DFT results

- glassy Se60Ge23In17: r2SCAN+rVV10 (remark: a learned potential made the glass; this method failed its lab check; its conductivities tend to be low) Allen–Feldman κ at 100 K 0.163 W/m-K, Allen–Feldman κ at 150 K 0.175 W/m-K, Allen–Feldman κ at 200 K 0.181 W/m-K, Allen–Feldman κ at 250 K 0.183 W/m-K, Allen–Feldman κ at 400 K 0.186 W/m-K, Allen–Feldman κ at 500 K 0.187 W/m-K
- glassy Se57S27Ge16: r2SCAN+rVV10 (remark: a learned potential made the glass; this method failed its lab check; its conductivities tend to be low) Allen–Feldman κ at 600 K 0.130 W/m-K